Computed values

According to GGA-PBEsol, CaGeO$_{3}$ perovskite (Pnma) (+1% uniaxial strain along [001]) has a total (electronic + ionic) dielectric constant of 20.0. Experiment gives CaGeO3 (perovskite, Pnma) a static permittivity of 25 (approximate, decompressed high-pressure phase, infrared reflectivity).

According to GGA-PBEsol, monoclinic PbMg$_{3}$Zn$_{2}$Se$_{6}$ (Cm) has a total (electronic + ionic) dielectric constant of 17.4.